{"formula": "ScAl3N4", "sg": "I-42m", "xc": "DFT-HSE06", "average volume per atom [Å³/atom]": 11.3}
{"formula": "Fe5Ga2Si", "sg": "R-3m", "xc": "DFT-PBEsol", "average volume per atom [Å³/atom]": 11.0}
{"formula": "strontium gallium oxide (Sr₃Ga₂O₆)", "sg": "Pbcn", "xc": "DFT-r2SCAN", "average volume per atom [Å³/atom]": 18.2}
{"formula": "calcium gallium phosphide (CaGaP)", "sg": "Pnma", "xc": "DFT-r2SCAN", "average volume per atom [Å³/atom]": 21.7}
{"formula": "copper niobium nitride (CuNbN₂)", "sg": "R3̄m", "xc": "r²SCANh", "average volume per atom [Å³/atom]": 12.3}
{"formula": "Cs₂AgCd intermetallic", "sg": "R3m", "xc": "DFT-r2SCAN", "average volume per atom [Å³/atom]": 55.7}
{"formula": "strontium zinc oxide (SrZn₂O₃)", "sg": "Cmc2₁", "xc": "DFT-r2SCAN", "average volume per atom [Å³/atom]": 14.2}
{"formula": "BaMg5Pd2", "sg": "Immm", "xc": "r²SCAN+rVV10", "average volume per atom [Å³/atom]": 23.6}